Simulation summary

PBE+D3(BJ) run on MgZn₂O₃ (space group Ama2, orthorhombic) finished: energy of mixing ΔE_mix (reference states: MgO and ZnO, both in space group Pm3̄n) = -6.001 meV/atom
DFT (r2SCAN) run on MgZn₅O₆ (space group P4̄m2, tetragonal) (remark: doubtful: it includes the strain energy of another functional's geometry) finished: energy of mixing ΔE_mix (reference states: MgO and ZnO, both in space group Pm3̄n) = -2.782 meV/atom